First-principles data

formula; space group; theory; result
Sr-Cd-Zn-Sn compound Sr2CdZn4Sn3; P-4m2, no. 115; r²SCAN; theoretical band gap with spin-orbit coupling 0.00 eV
Rb2(H3PO4)(SeO4); Pc, no. 7; HSE; theoretical band gap 6.4 eV
Sc6CN2; C2/m, no. 12; r²SCAN; "elastic constant (C44) 53.3 GPa; elastic constant (C55) 90.8 GPa; elastic constant (C66) 72.3 GPa; elastic constant (C15) -1.9 GPa; elastic constant (C25) 18.2 GPa; elastic constant (C35) 26.9 GPa"
Na4ScNp3N8; C2/m; r²SCAN; states at the Fermi level 0.037 per eV per atom
Sc2CoGe3 (scandium cobalt germanide); Cm, no. 8; r²SCAN; "states at the Fermi level per eV per atom of its element (Sc 3d) 0.64; states at the Fermi level per eV per atom of its element (Co 3d) 0.69; states at the Fermi level per eV per atom of its element (Ge 4s) 0.033; states at the Fermi level per eV per atom of its element (Ge 4p) 0.21"
Sc-Co-Pd-Ga compound Sc2CoPdGa4; Amm2, no. 38; r²SCAN; "states at the Fermi level per eV per atom of its element (Sc 3d) 0.71; states at the Fermi level per eV per atom of its element (Co 3d) 0.93; states at the Fermi level per eV per atom of its element (Pd 4d) 0.13; states at the Fermi level per eV per atom of its element (Ga 4s) 0.028; states at the Fermi level per eV per atom of its element (Ga 4p) 0.24"
Sc-Cr-Pd compound ScCr2Pd9; P4/mmm, no. 123; r²SCAN; "states at the Fermi level per eV per atom of its element (Sc 3d) 0.19; states at the Fermi level per eV per atom of its element (Cr 3d) 1.27; states at the Fermi level per eV per atom of its element (Pd 4d) 0.84"
K3LaAc2S6 (potassium lanthanum actinium sulfide); C2/m, no. 12; r2SCAN+rVV10; "nearest neighbours (La–S) 2.92 Å; nearest neighbours (Ac–S) 2.98 Å; nearest neighbours (K–S) 3.23 Å"
SrCu5P2; Immm; r²SCAN; "electrons per atom (filled shells, Cu 3d) 9.7; band centre from the Fermi level (filled shells, Cu 3d) -3.32 eV; electrons per atom (filled shells, P 3p) 4.4; band centre from the Fermi level (filled shells, P 3p) -4.30 eV"
BaBiAs; C2/m; r2SCAN+rVV10; "electrons per atom (filled shells, Ba 5p) 6.0; band centre from the Fermi level (filled shells, Ba 5p) -13.66 eV; electrons per atom (filled shells, Bi 6s) 1.9; band centre from the Fermi level (filled shells, Bi 6s) -10.97 eV; electrons per atom (filled shells, Bi 6p) 3.4; band centre from the Fermi level (filled shells, Bi 6p) -2.65 eV"
YAg2BiSe4 (yttrium silver bismuth selenide); P2/m, no. 10; r²SCAN; "mean Bader charge (Ag) 0.43 e; mean Bader charge (Y) 1.97 e; mean Bader charge (Bi) 1.14 e; mean Bader charge (Se) -0.99 e"
LaY2Zn4Si4; Immm; r²SCAN; "electrons per atom (filled shells, Zn 3d) 9.9; band centre from the Fermi level (filled shells, Zn 3d) -8.00 eV; electrons per atom (filled shells, Si 3p) 3.5; band centre from the Fermi level (filled shells, Si 3p) -3.28 eV"